With r²SCAN on r²SCAN+rVV10 geometries, we obtain for an N atom (in C6H18N3Zr; bonded to 2 C and Zr; one of 2 alike) of the adsorbed product of the step Zr(NMe2)4 → Zr(NMe2)3* + NMe2* on bare Ge(100) slab with p(2×2) dimer buckling (coverage 0.78 per nm²) (remark: the product may have lower forms) an atoms-in-molecules (AIM) charge on N in the ground state of -1.29 e, a Bader charge on N in the core-hole state, including the charge of the hole of -1.21 e, an adsorbate's uptake of Bader electrons in response to core ionisation (overstates the charge transfer) of 0.36 and a spread of the N 1s initial-state shifts across like atoms (highest minus lowest) of 0.10 eV.